Relaxed structures from a DFT study of the aqueous cleavage of the Mo-N bond of MoO2(OH)-NHMoO2OH (a cluster model of the oxidised surface of a nitride of Mo) by HF2⁻; 3 further explicit waters

They can include metastable forms and fragments. Learned potentials proposed many of the starting structures.

The reactants' complex (2 F, 10 H, 2 Mo, 1 N and 9 O atoms, charge -1, singlet), relaxed in B3LYP-D4 in a continuum of water:
24
pbc="F F F"
O 0.308 1.807 1.628
Mo 1.839 0.968 1.735
O 2.74 1.185 0.244
O 2.775 1.527 3.068
N 1.449 -0.948 1.959
Mo 0.013 -1.973 1.129
O -1.518 -1.363 1.67
O 0.103 -1.812 -0.652
O 0.184 -3.614 1.601
F -1.792 -1.568 -2.167
F -0.021 1.699 -2.462
O 1.573 0.055 -1.802
O -1.291 2.085 -0.406
O -2.905 0.117 -0.206
H 2.092 0.492 -1.051
H 2.155 -1.487 2.477
H -1.007 -1.689 -1.553
H -0.751 1.941 -1.287
H 1.049 -0.689 -1.371
H 0.848 0.799 -2.134
H -1.966 1.305 -0.328
H -0.649 1.994 0.374
H -2.508 -0.404 0.531
H -2.721 -0.429 -0.996

The products' complex (2 F, 10 H, 2 Mo, 1 N and 9 O atoms, charge -1, singlet), relaxed in B3LYP-D4 in a continuum of water:
24
pbc="F F F"
O 1.477 -1.074 0.799
Mo 1.881 -0.797 -0.843
O 3.242 -1.695 -1.333
O 0.812 -0.014 -2.18
N 0.598 -2.543 -1.297
Mo -2.609 0.054 -0.435
O -1.438 1.079 -1.223
O -2.106 -1.584 -0.612
O -2.641 0.436 1.247
F 2.72 0.941 -0.557
F -4.33 0.295 -1.188
O 0.551 2.749 -0.073
O 0.381 2.496 2.718
O -0.372 -0.229 2.779
H -0.06 0.388 -1.906
H 0.852 -3.37 -0.75
H 0.142 1.548 2.82
H 0.645 -2.802 -2.287
H 0.43 2.619 1.744
H 1.356 2.237 -0.274
H -0.175 2.213 -0.456
H -0.385 -2.314 -1.083
H 0.24 -0.568 2.094
H -1.209 -0.066 2.296

An intermediate (2 F, 10 H, 2 Mo, 1 N and 9 O atoms, charge -1, singlet), relaxed in B3LYP-D4 in a continuum of water:
24
pbc="F F F"
O 1.524 -3.184 -1.037
Mo 1.857 -1.528 -1.368
O 0.467 -0.752 -2.087
O 3.215 -1.401 -2.421
N 2.345 -0.635 0.435
Mo 0.715 -0.039 1.891
O -0.127 -1.466 1.455
O 1.765 -0.39 3.18
O -0.596 0.98 2.731
F 1.002 1.54 0.748
F -2.661 1.799 1.599
O -1.898 -1.392 -0.772
O -0.287 1.886 -1.645
O -2.589 1.117 -0.681
H 0.002 1.009 -1.984
H 2.912 0.203 0.262
H -1.445 1.319 2.265
H -2.633 1.436 0.365
H -1.448 -1.534 0.086
H -1.137 -1.258 -1.382
H 0.217 1.961 -0.809
H 2.956 -1.291 0.938
H -2.416 0.115 -0.688
H -1.739 1.505 -1.08

An intermediate (2 F, 10 H, 2 Mo, 1 N and 9 O atoms, charge -1, singlet), relaxed in B3LYP-D4 in a continuum of water:
24
pbc="F F F"
O 1.849 -2.629 -0.738
Mo 1.557 -0.931 -0.805
O 2.79 -0.092 0.077
O 1.489 -0.404 -2.457
N -0.273 -0.584 0.095
Mo -0.914 1.471 0.502
O 0.154 2.09 -0.678
O -0.019 1.523 1.947
O 0.151 -1.976 2.646
F -2.482 0.437 1.178
F -2.074 2.984 0.695
O -0.917 0.412 -3.58
O 2.159 -0.058 2.857
O -2.211 1.042 -1.353
H -2.932 0.406 -1.232
H -1.003 -1.021 -0.481
H 0.927 -1.384 2.791
H 1.483 0.638 2.75
H -0.752 1.192 -4.132
H -0.031 0.135 -3.256
H 2.54 -0.125 1.957
H -0.275 -1.097 1
H -1.751 0.812 -2.214
H 0.534 -2.839 2.429

An intermediate (2 F, 10 H, 2 Mo, 1 N and 9 O atoms, charge -1, singlet), relaxed in B3LYP-D4 in a continuum of water:
24
pbc="F F F"
O -0.257 -1.42 3.609
Mo -0.099 -1.261 1.904
O -1.217 -2.303 1.088
O 1.528 -1.618 1.414
N -0.536 0.703 1.374
Mo 1.163 2.04 0.839
O 2.84 1.762 0.98
O 0.864 3.663 0.428
O 0.86 1.227 -0.852
F -3.461 1.195 -0.758
F 0.921 2.235 2.77
O -1.516 0.542 -2.052
O -0.845 -2.07 -1.729
O 1.803 -1.231 -1.275
H -1.186 0.674 0.579
H -1.037 1.139 2.157
H -0.7 0.939 -1.665
H -1.059 -2.245 -0.788
H -2.644 0.917 -1.29
H -1.357 -0.438 -1.971
H 1.266 0.331 -1.042
H 0.121 -1.901 -1.713
H 1.877 -1.499 -0.329
H 2.672 -1.381 -1.676

An intermediate (2 F, 10 H, 2 Mo, 1 N and 9 O atoms, charge -1, singlet), relaxed in B3LYP-D4 in a continuum of water:
24
pbc="F F F"
O 3.603 -0.664 0.45
Mo 2.619 0.276 1.508
O 2.136 1.786 0.769
O 3.479 0.593 2.967
N 0.942 -0.83 1.979
Mo -0.417 -1.625 0.347
O 0.636 -0.895 -0.819
O -1.974 -1.829 -0.681
O 0.175 -3.211 0.512
F -1.234 2.128 -1.425
F -1.559 -1.664 1.987
O 1.069 1.53 -1.601
O -2.595 0.072 -2.412
O -1.153 0.584 0.7
H 0.965 0.538 -1.443
H 1.22 -1.643 2.543
H 0.04 1.88 -1.555
H -2.094 0.878 -2.127
H 1.52 1.811 -0.744
H -2.221 -1.108 -1.341
H -2.253 -0.143 -3.293
H 0.336 -0.268 2.588
H -1.24 1.194 -0.078
H -2.001 0.61 1.169

An intermediate (2 F, 10 H, 2 Mo, 1 N and 9 O atoms, charge -1, singlet), relaxed in B3LYP-D4 in a continuum of water:
24
pbc="F F F"
O 1.66 2.107 0.108
Mo 1.314 0.986 1.394
O -0.272 1.398 1.98
O 2.534 1.25 2.585
N 1.411 -0.717 0.127
Mo -0.338 -1.657 -0.917
O -0.035 -0.547 -2.196
O -2.102 -2.302 -1.297
O 0.545 -3.04 -1.342
F -2.064 2.364 -1.533
F -0.662 -2.142 1.022
O 0.225 2.148 -2.168
O 0.935 -1.052 2.78
O -1.695 0.093 -0.026
H 0.232 1.173 -2.33
H 2.053 -0.485 -0.637
H -1.055 2.329 -1.821
H 0.551 -0.789 3.631
H 0.767 2.243 -1.34
H -2.835 -1.684 -1.136
H 0.231 -1.557 2.309
H 1.856 -1.483 0.642
H -1.366 0.522 0.795
H -1.889 0.843 -0.629

The products' complex (2 F, 10 H, 2 Mo, 1 N and 9 O atoms, charge -1, singlet), relaxed in B3LYP-D4 in a continuum of water:
24
pbc="F F F"
O 0.997 1.406 -0.011
Mo 1.738 0.36 1.21
O 3.383 0.632 1.682
O 0.744 -0.634 2.249
N 1.224 2.024 2.627
Mo -1.077 -0.379 -2.799
O 0.61 0.435 -2.517
O -0.658 -1.419 -4.085
O -1.963 0.879 -3.543
F 2.119 -1.082 -0.087
F -2.6 -1.356 -2.118
O -1.562 -1.48 1.046
O -0.185 -1.935 -1.284
O -1.53 0.619 -0.716
H 0.848 0.861 -1.657
H 0.216 2.197 2.655
H 0.706 -1.678 -0.959
H 1.672 2.905 2.356
H -0.732 -1.99 -0.466
H -2.2 -1.947 1.606
H -0.805 -1.216 1.624
H 1.521 1.819 3.585
H -1.752 -0.065 -0.042
H -0.712 1.043 -0.356

The reactants' complex (2 F, 10 H, 2 Mo, 1 N and 9 O atoms, charge -1, singlet), relaxed in B3LYP-D4 in a continuum of water:
24
pbc="F F F"
O -0.039 0.576 2.548
Mo -0.192 0.953 0.891
O 1.136 1.963 0.566
O -1.656 2.142 0.808
N 0.798 -0.908 0.322
Mo 2.374 -0.929 -1.125
O 1.221 -0.867 -2.43
O 3.413 0.437 -1.333
O 3.25 -2.409 -1.296
F -3.926 0.922 0.171
F -3.269 0.787 -2.034
O -0.683 0.768 -1.319
O 3.409 -0.945 1.162
O -1.936 -0.667 0.837
H -0.145 0.177 -1.894
H 1.135 -1.328 1.193
H -2.577 1.819 0.631
H 3.367 -0.067 1.576
H -1.62 0.734 -1.624
H -3.632 0.855 -1.038
H 4.357 -1.132 1.073
H 0.06 -1.53 -0.025
H -2.806 -0.232 0.649
H -2.039 -1.118 1.69

The reactants' complex (2 F, 10 H, 2 Mo, 1 N and 9 O atoms, charge -1, singlet), relaxed in B3LYP-D4 in a continuum of water:
24
pbc="F F F"
O 1.071 0.808 2.1
Mo -0.581 1.432 0.618
O 0.119 2.978 0.51
O -1.789 1.412 -0.578
N 1.011 0.611 -0.665
Mo 0.705 0.654 -2.727
O 0.203 2.238 -3.19
O -0.499 -0.532 -3.125
O 2.196 0.27 -3.505
F 2.63 -1.158 1.507
F 0.834 -2.567 1.515
O -0.975 -0.767 0.831
O -2.131 -1.83 -1.316
O -1.534 1.587 2.265
H -1.439 -1.179 0.045
H 1.872 1.133 -0.459
H 1.74 -1.921 1.51
H 0.704 0.593 2.973
H -0.298 -1.424 1.135
H -3.044 -1.519 -1.417
H -1.627 -1.379 -2.031
H 1.205 -0.363 -0.402
H 1.729 0.085 1.891
H -2.104 0.839 2.512
